Compound & Space group & Functional & Shear modulus [GPa] & Young's modulus [GPa] \\
\hline
LiSr2Tl3 & Cm & r2SCAN meta-GGA & 17 & 44 \\
AuTl3Bi & C2/m & r2SCAN meta-GGA & 7 & 20 \\